Computed values

At the rev-vdW-DF2 level, a neutral Te vacancy defect (v_Te) in trigonal CrSeTe [P3m1] (27-atom simulation cell) shows a mean outward relaxation of the nearest neighbours around the defect of 0.171 angstrom and a maximum host-atom displacement of 0.178 angstrom.

At the DFT (PBE) level, monoclinic Co4SiGe3(010) surface [Cm] (slab thickness = 5.5 Å) shows a DOS near EF (about ±0.2 eV) of 0.921 states/eV per atom.

At the MACE-MPA-0+D3(BJ) (machine-learned potential) level, the (100) surface of Sr2ZrTiO6 [I4/m] (8.5 Å film) shows a γ_surf of 1.31 J/m².

According to HSEsol, the (100) surface plane of orthorhombic hafnium titanate (HfTiO4) [Pmn2_1] (slab thickness = 5.9 Å) has an IP of 8.76 eV.

According to revPBE, the (010) surface of PtPdSi2 [Pmc21] (12.2 Å film) has a calculated energy band gap of 0.00 eV.

At the DFT (PBEsol) level, hexagonal lanthanum ruthenium silicide (LaRu3Si2) [P6/mmm] shows a DOS near EF (about ±0.4 eV) of 0.844 states/eV per atom.

At the DFT (PBE) level, hexagonal tungsten carbide(11-20) surface (slab thickness = 5.8 Å) shows a γ_surf of 3.75 J/m². Experiment gives WC (P-6m2) a mean surface energy of 2.8 J/m².

At the DFT (PBEsol) level, tetragonal Ta-Ru-Al compound TaRu2Al [P4/mmm] shows a lattice parameter a of 3.086 angstrom, a cell parameter along the c axis of 6.040 angstrom, a density of 11.84 g/cm³, a mean nearest-neighbour distance of 2.645 angstrom and a minimum atomic pair distance r_min of 2.637 angstrom.

At the PBE0@PBE level, tetragonal Si3GeSn2 [I-4m2] shows a calculated Eg (direct) of 1.369 eV.

According to DFT (PBEsol), a Ga substitutional on Zn (Ga_Zn) (site 2 of 2) in rhombohedral cadmium zinc sulfide (CdZnS2) [R3m] (substituted fraction x = 1/8) has a calculated widest band gap in the vicinity of the Fermi level of 0.914 eV and a calculated electronic gap between occupied and empty levels of 0.000 eV.

According to r2SCAN meta-GGA, tetragonal Co-Ni-Al compound CoNiAl2(110) surface [P4/mmm] (slab thickness = 7.9 Å) has a DOS near EF (about ±0.2 eV) of 0.591 states/eV per atom.

At the HSE06@PBE level, the (010) surface of InAlGa2S6 [Cm] (3.7 Å film) shows a CBM depth below vacuum of 3.92 eV.